First-principles data

With LDA, we obtain for the (110) face of Sc4AsSe4 [I4/m] (d_slab = 12.0 Å) (remark: doubtful: it includes the strain energy of another functional's geometry) a surface energy of 1.10 J/m².

With BEEF-vdW, we obtain for the (100) face of Co2PtNi4 [Imm2] (d_slab = 3.8 Å) (remark: doubtful: it includes the strain energy of another functional's geometry) a surface energy of 2.14 J/m².